Calculated properties

* monoclinic HfO2 (space group P21/c), S on O's site, in its lowest form at each charge: HSE (remark: the supercell may bias an open shell's anisotropy; not checked against measurements) formation energy relative to the unstrained crystal at -1.5% hydrostatic volume strain, charge -1, Fermi energy at the valence band edge 133 meV, formation energy relative to the unstrained crystal at +1.5% hydrostatic volume strain, charge -1, Fermi energy at the valence band edge -144 meV, strain-induced shift in formation energy under -2% in-plane biaxial strain on (001), q = -1, E_F = E_VBM 681 meV, strain-induced shift in formation energy under +2% in-plane biaxial strain on (001), q = -1, E_F = E_VBM -598 meV, formation energy change ΔE_form at the VBM for defect charge -1 (uniaxial stress ∥ [100], -1% strain) 69 meV, formation energy change ΔE_form at the VBM for defect charge -1 (uniaxial stress ∥ [100], +1% strain) -76 meV